LDA predicts that SrB2S4 [Cc] has a theoretical largest eigenvalue gap in the neighborhood of the Fermi level of 2.522 eV and a theoretical highest occupied to lowest unoccupied eigenvalue gap of 2.522 eV.

r²SCAN+D3(BJ) gives Si-site Al in SiSTe [P-1] (substituted fraction x = 1/12) a theoretical largest eigenvalue gap in the neighborhood of the Fermi level of 1.300 eV and a theoretical highest occupied to lowest unoccupied eigenvalue gap of 0.073 eV.

N12-SX predicts that TlCs2As [P21/m] has a theoretical largest eigenvalue gap in the neighborhood of the Fermi level of 0.336 eV and a theoretical highest occupied to lowest unoccupied eigenvalue gap of 0.336 eV.

r²SCAN0 gives Mg2GaAl3O8 [R3m] a theoretical largest eigenvalue gap in the neighborhood of the Fermi level of 6.693 eV and a theoretical highest occupied to lowest unoccupied eigenvalue gap of 6.693 eV.